At the LDA level, Hg2CdSTe2 (I-4m2, no. 119) shows a calculated band gap of 0.00 eV. According to HSE06, RaCr2Bi2 (I4/mmm, no. 139) (+2% biaxial strain parallel to (110), zero out-of-plane strain) has a calculated band gap of 0.00 eV. According to HSE06, W2Pt2S6TeSe (Cm, no. 8) has a calculated band gap of 0.00 eV. At the r2SCAN level, Pb2CoVO6 (Fm-3m, no. 225) (using the Pb2CoNbO6 cell parameters) (remark: doubtful: the cells may be in different spin or electronic states, so their differences needn't come from the stated change) shows a calculated band gap of 0.00 eV. According to PBEsol, PbZrSe3 (Amm2, no. 38) has a calculated band gap of 0.00 eV. According to r2SCAN, Zn2InBi2 (I4/mmm, no. 139) has a calculated band gap of 0.00 eV. At the DD-PBE0 level, YGeTaO6 (P312, no. 149) shows a calculated band gap of 5.61 eV. According to HSE06, Zr2WReS8 (Pmm2, no. 25) (under +3% shear between [100] and [001]) has a calculated band gap of 0.00 eV.